Crystal; Symmetry; System; Functional; Remark; Result; measured
Ir3Zn; Imm2; (100) surface, 6.8 Å film; r²SCAN; doubtful: it includes the strain energy of another functional's geometry; surface energy per unit area 2.73 J m-2; -
diamond cubic silicon; Fd-3m, cubic; -; GW (G₀W₀@r²SCAN); -; "calculated largest gap near EF 1.137 eV; calculated gap between the highest occupied and lowest unoccupied levels 1.137 eV"; band gap = 1.12 eV (cubic, 298 K)
Sn2Ge5C; Pm, monoclinic; neutral C_{i} defect, 32-atom supercell, elemental reference states; r²SCAN; -; defect formation energy 1.68 eV; -
Al2Ir2La; P4/nmm, tetragonal; (100) slab, thickness t = 12.8 Å; r²SCAN; -; DOS near EF (about ±0.2 eV) 0.544 states/eV per atom; -
CuMgSi; P31m, trigonal; neutral V_{Si} defect (next to 6 Cu and 3 Mg), supercell size: 27 atoms; GGA-PBEsol; -; DOS near EF (about ±0.4 eV) 0.358 states/eV per atom; -
CrIr2; P-62m; (10-10) surface, 6.2 Å film; r²SCAN; doubtful: it includes the strain energy of another functional's geometry; surface energy per unit area 2.28 J m-2; -
RhMgSr2O6; I4/m, tetragonal; -; MACE-MPA-0 (machine-learned potential); "not the ground state; without LO-TO splitting"; highest-frequency Γ mode without LO–TO splitting 660 1/cm; -
GaAgAu5; P4/mmm, tetragonal; neutral V_{Au} defect (12-fold site), supercell size: 28 atoms; r²SCAN-L; -; DOS near EF (about ±0.4 eV) 0.308 states/eV per atom; -
CuPt2Ni3Co4; Cm, monoclinic; -; GGA-PBEsol; -; formation energy from the elements 0.01 eV per atom; -
W2TaB6; R-3m, rhombohedral; -; RPA@r²SCAN; -; formation energy from the elements -0.27 eV per atom; -
Sc4AgAl3; Pmmm; neutral Sc-on-Al antisite (site 1 of 2), 32-atom cell; r²SCAN; -; "average outward movement of the atoms coordinating the defect site 0.087 Å; maximum host-atom displacement 0.163 Å"; -
ordered Hf0.5Ti0.5Te2; Imma, orthorhombic; -; vdW-DF3-opt2; -; DOS near EF (about ±0.4 eV) 0.434 states/eV per atom; -
VLaN2; P3121, trigonal; (10-10) slab, thickness t = 16.0 Å; r²SCAN; doubtful; WF 3.07 eV; -
PtSnTi2Se8; C2/m, monoclinic; sheet, 1-layer; r²SCAN+D3(BJ); -; conduction band minimum below the vacuum level 5.32 eV; -
AmOCl; P4/nmm; (101) surface, 13.6 Å film; GGA-PBEsol; doubtful; WF 4.25 eV; -
SrBa2O3; Fddd, orthorhombic; N_{O} defect (site 1 of 2), 1 out of 12; vdW-DF-cx; doubtful: it includes the strain energy of another functional's geometry; substitutional energy 5.16 eV; -